{"compound": "rhombohedral CdPbSe2", "space_group": "R3m", "method": "GLLB-SC", "calculated minimum vertical band gap [eV]": 2.509}
{"compound": "monoclinic Pb4Se3Te", "space_group": "C2/m", "system": "+1.5% (100) biaxial strain, out-of-plane dimension fixed", "method": "GFN1-xTB (tight binding)", "total energy per atom referenced to zero strain [meV per atom]": 7.397, "average in-plane normal stress (+ tensile, − compressive) [GPa]": 2.861}
{"compound": "KFeCl4", "space_group": "P21/c", "system": "spins alternating (010) planes", "method": "PBE0", "calculated minimum vertical band gap [eV]": 4.476, "largest local magnetic moment (spin contribution) [Bohr magnetons]": 3.911}
{"compound": "trigonal Te", "space_group": "P3121", "system": "-1.5% uniaxial deformation along [11-20]", "method": "DFT (PBEsol)", "average transverse strain [%]": 0.399}
{"compound": "cubic CdIn2Li", "space_group": "F-43m", "method": "DFT-LDA", "calculated VBM–CBM gap [eV]": 0.00}
{"compound": "rhombohedral Bi3InSe3Te3", "space_group": "R3m", "method": "PET-OMat-S+D3(BJ) (machine-learned potential)", "C44 [GPa]": 9.53, "ν (Hill average)": 0.350}
{"compound": "In3GaTeSe3", "space_group": "P3m1", "system": "+1% uniaxial strain along [11-20]", "method": "PBE+D3(BJ)", "total energy per atom referenced to zero strain [meV per atom]": 0.446, "longitudinal stress in uniaxial tension (+) or compression (−) [GPa]": 0.554}
{"compound": "cubic I6K2Te", "space_group": "Fm-3m", "method": "r2SCAN meta-GGA", "electron band mass [m_0]": 0.28}